DFT results

formula	functional	reaction energy ΔE for the diffusion step [eV]	migration energy barrier [eV]
atom of oxygen migrating along Si(0)–Si(II)–O at the model B (001) Si–SiO2 interface (entry 39, 2.33 Å Si–Si bond, 147° Si–O–Si angle)	PET-MAD (a learned potential)	5.59	5.59
Pt hopping along Si⁴⁺-O-Si⁴⁺ in amorphous SiO2, model A (across 5: Si-O-Si 125°) at -5.0% strain	PET-MAD (a learned potential)	0.193	1.22
interfacial S diffusion step in Si(001)/SiO2 (model B, entry 21, path Si⁰→Si²⁺→O, r(Si-Si) = 2.35 Å, θ(Si-O-Si) = 142°, strain = -1.5%, charge = +1)	PET-MAD (a learned potential)	2.71	3.43
Si hopping along C(for Si⁰)-C(for Si¹⁺)-O at a Si(110)/SiO2 interface, model A (entry 46: Si-Si 2.36 Å, Si-O-Si 146°) at -2.0% strain	r2SCAN (VASP, on a learned potential's structure)	-0.414	0.744
As hopping along Si³⁺-O-Si⁴⁺ at a Si(001)/SiO2 interface, model A (across 5: Si-O-Si 134°)	PET-MAD (a learned potential)	0.347	0.839
P jump along Si(0)–Si(III)–S (S on the O site) at the SiO2/Si(110) interface (structure A, entry 43, Si–Si = 2.37 Å, Si–O–Si = 145°) strained by +5.0%	PET-MAD (a learned potential)	1.29	1.46
Si jump along O-Si⁴⁺-O around site 31 (Si-O-Si bond angles of 161° and 148°) in Si(001)/SiO2 interface model A strained by +0.7%	PET-MAD (a learned potential)	-0.647	0.514
Si(110)/SiO2 interfacial C hop (model D, path CH2–Si⁴⁺–CH2 around site 31, CH2 in place of O, θ(Si–O–Si) = 158°, 132°)	PET-MAD (a learned potential)	-3.79	1.39
B hop along Si(II)-N-Ge (N on the O site, Ge on the Si(IV) site, SiO2/Si(001) interface, model B, across site 27, θ(Si-O-Si) = 157°, strain ε = +7.5%)	PET-MAD (a learned potential)	-0.0818	1.52
O diffusion in a-SiO2 via the Si⁴⁺–CH2–Si⁴⁺ path with CH2 replacing O (model G, across 21, ∠Si–O–Si = 130°)	PET-MAD (a learned potential)	-0.182	2.61
Li migration along O-Si⁴⁺-O at the Si(110)/SiO2 interface (model H, around site 5, Si-O-Si angles 114° and 134°)	HSE06 (CP2K, on a learned potential's structure)	-0.0297	0.176
interfacial B jump along Si(III)-O-Si(III) in Si(111)/SiO2 (structure A, across site 36, bridge angle 152°)	PET-MAD (a learned potential)	0.0686	0.749
B hopping along Si³⁺-O-Ge(for Si³⁺) at a thick rough Si(001)/SiO2 interface, model C (across 24: Si-O-Si 147°) with charge +1	PET-MAD (a learned potential)	-0.075	1.43
Tl hopping along O-Si⁴⁺-O at a thick Si(001)/SiO2 interface, model C (around 30: Si-O-Si 162° and 138°)	PET-MAD (a learned potential)	-2.76	0.0115
C migration along the Si⁰–Si³⁺–O path at the Si(001)/SiO2 interface (model A, entry 25, Si–Si = 2.34 Å, Si–O–Si = 140°)	PET-MAD (a learned potential)	3.67	3.97
Be diffusion step along Si⁰–Si²⁺–O for entry 15 of Si(001)–SiO2 interface model A (Si–Si separation of 2.34 Å, Si–O–Si angle of 138 degrees)	PET-MAD (a learned potential)	1.30	1.35
Zn diffusion step along Si⁰–Si²⁺–O for entry 12 of Si(001)–SiO2 interface model A (Si–Si separation of 2.33 Å, Si–O–Si angle of 138 degrees)	PET-MAD (a learned potential)	0.438	0.897
C hopping along NH(for O)-Si⁴⁺-NH(for O) at a Si(001)/SiO2 interface, model A (around 4: Si-O-Si 126° and 162°) at -1.0% strain	PET-MAD (a learned potential)	-0.458	3.87
Ge diffusion in a-SiO2 model G along Si⁴⁺–O–Si⁴⁺ linkage 2 (∠Si–O–Si = 119°)	PET-MAD (a learned potential)	-0.133	0.16
Al jump across Si(II)-O-Si(IV) bridge no. 21 (bond angle 150°) in model B of the SiO2/Si(001) interface	PET-MAD (a learned potential)	0.782	1.15
O hopping along O-Ge(for Si⁴⁺)-O in amorphous SiO2 with an oxygen vacancy (around 6: Si-O-Si 118° and 123°) at -1.0% strain	PET-MAD (a learned potential)	-1.50	0.891
Ge hopping along Si¹⁺-NH(for O)-C(for Si²⁺) at a Si(110)/SiO2 interface, model A (across 10: Si-O-Si 139°)	PET-MAD (a learned potential)	-0.358	1.19
H hopping along O-Al(for Si⁴⁺)-S(for O) in amorphous SiO2, model A (around 12: Si-O-Si 123° and 154°)	PET-MAD (a learned potential)	0.191	0.792
Sb hopping along Si⁰-Si¹⁺-O at a Si(111)/SiO2 interface, model A (entry 40: Si-Si 2.33 Å, Si-O-Si 140°) at +4.2% strain	PET-MAD (a learned potential)	0.694	1.15